DFT results

Task: estimate the HSE06 ΔSCF on r2SCAN+rVV10 geometries result for a surface Hf atom (bonded to 4 F and 4 O; 2.2 Å below the adsorbate-free surface's top heavy atom) beside intact adsorbed ClF3 on fluorinated monoclinic HfO2(-111), with 18.3 F per nm² (coverage 0.76 per nm²) (remark: its lab check passed, but had no case like this; the surface is metastable, as it has a lower form; partly dissociated, with a bond stretched by over 18%; a bond of the surface opens; less sure for a transition metal in a compound).
Answer: Hf 4f7/2 relative binding energy (substrate line set to zero) 0.99 eV